Task: estimate the r2SCAN+D3(BJ) result for PbH3Br (space group Cmc21).
Answer: directional harmonic mean hole mass ⟨1/m_h*⟩⁻¹ 1.146 m0

Q: What does GAM give for B6P3BiSb2 (space group P3m1)?
A: The average volume per atom is 15.1 Å3/atom.